HSE06 with spin-orbit coupling gives LiBiO2 [Iba2] a HSE06+SOC band gap of 3.31 eV, a VBM spin splitting (HSE06) of 16 meV, a CB-edge spin splitting Δ_c from HSE06 of 24 meV, a HSE06 VBM valley splitting of 0.000 meV and an E_g^dir − E_g (HSE06+SOC) of 0.01 eV.
HSE06 with spin-orbit coupling gives CaPb2BiAuS5 [Cm] a HSE06+SOC band gap of 1.05 eV, a VBM spin splitting (HSE06) of 75 meV, a CB-edge spin splitting Δ_c from HSE06 of 186 meV, a HSE06 linear spin-splitting constant α_CBM of 1.36 eV Å, a HSE06 Rashba fraction of the CBM spin texture of 79 % and a fraction of the CBM spin texture along a single axis (HSE06) of 79 %.
HSE06 with spin-orbit coupling gives K2Cd2W2Te4Br3Cl3 [R3] a HSE06+SOC band gap of 1.04 eV, a VBM spin splitting (HSE06) of 641 meV, a CB-edge spin splitting Δ_c from HSE06 of 10 meV, a HSE06 VBM valley splitting of 641 meV and an E_g^dir − E_g (HSE06+SOC) of 0.00 eV.
HSE06 with spin-orbit coupling gives IrC3O3Cl [Pma2] a HSE06+SOC band gap of 1.45 eV, a VBM spin splitting (HSE06) of 84 meV, a HSE06 k-linear spin-splitting coefficient at the VBM of 1.33 eV Å, a HSE06 Rashba fraction of the VBM spin texture of 52 %, a HSE06 share of the spin texture along one axis near the VBM of 100 % and an overall proportion of VBM spin polarization along one axis from HSE06 of 100 %.
HSE06 with spin-orbit coupling gives TaON [Pca21] a HSE06+SOC band gap of 2.92 eV, a VBM spin splitting (HSE06) of 20 meV, a CB-edge spin splitting Δ_c from HSE06 of 8 meV, a HSE06 linear spin-splitting constant α_CBM of 0.06 eV Å, a HSE06 Rashba fraction of the CBM spin texture of 77 % and a fraction of the CBM spin texture along a single axis (HSE06) of 92 %. When TaON (P21/c) is measured, the band gap is 2.5 eV (approximate value).
HSE06 with spin-orbit coupling predicts that Al2GeTe [I-42d] has a HSE06+SOC band gap of 1.40 eV, a split-off energy Δ_0 at the valence-band maximum in HSE06 of 0.498 eV, a VBM spin splitting (HSE06) of 0.000 meV, a HSE06 k-linear spin-splitting coefficient at the VBM of 0.00 eV Å, a HSE06 Rashba fraction of the VBM spin texture of 0.00 % and a CB-edge spin splitting Δ_c from HSE06 of 0.000 meV.
HSE06 with spin-orbit coupling gives Ca8YBiS4F14 [P4mm] a HSE06+SOC band gap of 0.52 eV, a VBM spin splitting (HSE06) of 0.000 meV, a HSE06 k-linear spin-splitting coefficient at the VBM of 0.02 eV Å, a HSE06 Rashba fraction of the VBM spin texture of 0.00 %, a CB-edge spin splitting Δ_c from HSE06 of 35 meV and a HSE06 linear spin-splitting constant α_CBM of 1.34 eV Å.
HSE06 with spin-orbit coupling predicts that BiSbAsTe3SI [R3m] has a HSE06+SOC band gap of 0.22 eV, a VBM spin splitting (HSE06) of 187 meV, a HSE06 k-linear spin-splitting coefficient at the VBM of 2.72 eV Å, a HSE06 Rashba fraction of the VBM spin texture of 100 %, a HSE06 share of the spin texture along one axis near the VBM of 50 % and an overall proportion of VBM spin polarization along one axis from HSE06 of 50 %.
HSE06 with spin-orbit coupling predicts that PbPoSe3 [R3m] has a HSE06+SOC band gap of 0.00 eV.
HSE06 with spin-orbit coupling gives Ag2Bi4O6(CO3) [Fmm2] a HSE06+SOC band gap of 1.94 eV, a VBM spin splitting (HSE06) of 2 meV, a HSE06 k-linear spin-splitting coefficient at the VBM of 0.06 eV Å, a HSE06 Rashba fraction of the VBM spin texture of 60 %, a HSE06 share of the spin texture along one axis near the VBM of 99 % and an overall proportion of VBM spin polarization along one axis from HSE06 of 99 %.
HSE06 with spin-orbit coupling predicts that NaPbAt3 [Imm2] has a HSE06+SOC band gap of 1.41 eV, a VBM spin splitting (HSE06) of 91 meV, a CB-edge spin splitting Δ_c from HSE06 of 8 meV, a HSE06 linear spin-splitting constant α_CBM of 0.70 eV Å, a HSE06 Rashba fraction of the CBM spin texture of 52 % and a fraction of the CBM spin texture along a single axis (HSE06) of 98 %.
HSE06 with spin-orbit coupling predicts that SnC2NH8I3 [Pm] has a HSE06+SOC band gap of 1.07 eV, a VBM spin splitting (HSE06) of 13 meV, a HSE06 k-linear spin-splitting coefficient at the VBM of 0.65 eV Å, a HSE06 Rashba fraction of the VBM spin texture of 72 %, a HSE06 share of the spin texture along one axis near the VBM of 91 % and an overall proportion of VBM spin polarization along one axis from HSE06 of 91 %.
HSE06 with spin-orbit coupling gives Bi2PTe3I3 [P31m] a HSE06+SOC band gap of 0.44 eV, a VBM spin splitting (HSE06) of 238 meV, a CB-edge spin splitting Δ_c from HSE06 of 298 meV, a HSE06 linear spin-splitting constant α_CBM of 3.15 eV Å, a HSE06 Rashba fraction of the CBM spin texture of 100 % and a fraction of the CBM spin texture along a single axis (HSE06) of 50 %.
HSE06 with spin-orbit coupling gives AgHgGaTe3 [Cm] a HSE06+SOC band gap of 0.18 eV, a VBM spin splitting (HSE06) of 48 meV, a HSE06 k-linear spin-splitting coefficient at the VBM of 2.28 eV Å, a HSE06 Rashba fraction of the VBM spin texture of 82 %, a HSE06 share of the spin texture along one axis near the VBM of 88 % and an overall proportion of VBM spin polarization along one axis from HSE06 of 77 %.
HSE06 with spin-orbit coupling predicts that SnBiAsS [R3m] has a HSE06+SOC band gap of 0.00 eV.
HSE06 with spin-orbit coupling predicts that Ba3BiC3H3TeIF6 [P3] has a HSE06+SOC band gap of 0.44 eV, a VBM spin splitting (HSE06) of 146 meV, a HSE06 k-linear spin-splitting coefficient at the VBM of 0.00 eV Å, a HSE06 Rashba fraction of the VBM spin texture of 0.00 %, a CB-edge spin splitting Δ_c from HSE06 of 240 meV and a HSE06 linear spin-splitting constant α_CBM of 2.36 eV Å.
HSE06 with spin-orbit coupling predicts that Bi2HfO4S [P21/c] has a HSE06+SOC band gap of 1.53 eV, a VBM spin splitting (HSE06) of 0.000 meV, a HSE06 k-linear spin-splitting coefficient at the VBM of 0.00 eV Å, a HSE06 Rashba fraction of the VBM spin texture of 0.00 %, a CB-edge spin splitting Δ_c from HSE06 of 0.000 meV and a HSE06 linear spin-splitting constant α_CBM of 0.00 eV Å.
HSE06 with spin-orbit coupling gives (NH4)2Pb2BiTe3F3 [R3m] a HSE06+SOC band gap of 0.43 eV, a VBM spin splitting (HSE06) of 125 meV, a CB-edge spin splitting Δ_c from HSE06 of 449 meV, a HSE06 linear spin-splitting constant α_CBM of 3.51 eV Å, a HSE06 Rashba fraction of the CBM spin texture of 100 % and a fraction of the CBM spin texture along a single axis (HSE06) of 50 %.
HSE06 with spin-orbit coupling predicts that Ge3As2Te6 [R3m] has a HSE06+SOC band gap of 0.00 eV.
HSE06 with spin-orbit coupling gives Bi2GeO5 [Cmc21] a HSE06+SOC band gap of 3.59 eV, a VBM spin splitting (HSE06) of 0.000 meV, a HSE06 k-linear spin-splitting coefficient at the VBM of 0.11 eV Å, a HSE06 Rashba fraction of the VBM spin texture of 73 %, a HSE06 share of the spin texture along one axis near the VBM of 94 % and an overall proportion of VBM spin polarization along one axis from HSE06 of 94 %. Measurements on Bi2GeO5 (orthorhombic, Cmc21) find an optical gap of 3.35 eV (powder, nanostructure, from absorption edge near 370 nm, nanosheet microflowers, UV-vis diffuse reflectance).
HSE06 with spin-orbit coupling predicts that Sr6BiS2ClF10 [I4mm] has a HSE06+SOC band gap of 0.75 eV, a VBM spin splitting (HSE06) of 179 meV, a HSE06 k-linear spin-splitting coefficient at the VBM of 3.01 eV Å, a HSE06 Rashba fraction of the VBM spin texture of 97 %, a HSE06 share of the spin texture along one axis near the VBM of 67 % and an overall proportion of VBM spin polarization along one axis from HSE06 of 50 %.